Calculated properties

According to DFT (r2SCAN), SnHg3Te2F6 in P-3m1, No. 164 has a r2SCAN gap without the coupling of 2.82 eV. At the DFT (r2SCAN) level, C6H8N2O3S in P21/c, No. 14 shows a r2SCAN gap without the coupling of 3.61 eV. According to DFT (r2SCAN), YSeF in P63/mmc, No. 194 has a r2SCAN gap without the coupling of 2.25 eV. At the DFT (r2SCAN) level, CsRb2Cd2Cl7 in I4/mmm shows a r2SCAN gap without the coupling of 3.22 eV. According to DFT (r2SCAN), CaNaP3O9 in P-1, No. 2 has a r2SCAN gap without the coupling of 6.37 eV. At the DFT (r2SCAN) level, Cs2LiBi in Cmcm shows a r2SCAN gap without the coupling of 1.04 eV. At the DFT (r2SCAN) level, C8H12Br4 in P21/c shows a r2SCAN gap without the coupling of 4.93 eV. According to DFT (r2SCAN), K2BiCO7P in P21/m, No. 11 has a r2SCAN gap without the coupling of 4.45 eV. At the DFT (r2SCAN) level, C6H11BrO2 in P21/c, No. 14 shows a r2SCAN gap without the coupling of 5.46 eV. At the DFT (r2SCAN) level, C10H10N4 in P-1 shows a r2SCAN gap without the coupling of 2.64 eV. According to DFT (r2SCAN), SrAl2TeO6 in C2/c has a r2SCAN gap without the coupling of 3.81 eV. According to DFT (r2SCAN), C20H36BrCuN4 in I-4m2 has a r2SCAN gap without the coupling of 3.77 eV. According to DFT (r2SCAN), ZnMgLa2Se5 in Cmc21, No. 36 has a r2SCAN gap without the coupling of 1.37 eV. According to DFT (r2SCAN), AgNaSe in P4/nmm, No. 129 has a r2SCAN gap without the coupling of 0.55 eV. At the DFT (r2SCAN) level, BiRa2I in R-3m, No. 166 shows a r2SCAN gap without the coupling of 1.27 eV. At the DFT (r2SCAN) level, K2NiCl6 in Fm-3m shows a r2SCAN gap without the coupling of 0.58 eV. At the DFT (r2SCAN) level, MgLa2SiO6 in R-3, No. 148 shows a r2SCAN gap without the coupling of 4.44 eV. At the DFT (r2SCAN) level, SrSc2Se4 in Cmcm shows a r2SCAN gap without the coupling of 0.87 eV. According to DFT (r2SCAN), ZnSr2SbAs in Cmc21, No. 36 has a r2SCAN gap without the coupling of 0.51 eV. According to DFT (r2SCAN), BiAlNi2Ti2 in I-42d, No. 122 has a r2SCAN gap without the coupling of 0.60 eV. At the DFT (r2SCAN) level, PaYPb2S6 in R3, No. 146 shows a r2SCAN gap without the coupling of 1.83 eV. According to DFT (r2SCAN), C7H9FO3 in P212121, No. 19 has a r2SCAN gap without the coupling of 3.48 eV. According to DFT (r2SCAN), C8H14O4 in P1, No. 1 has a r2SCAN gap without the coupling of 5.62 eV. According to DFT (r2SCAN), ZrMg2S4 in Cmcm, No. 63 has a r2SCAN gap without the coupling of 0.67 eV.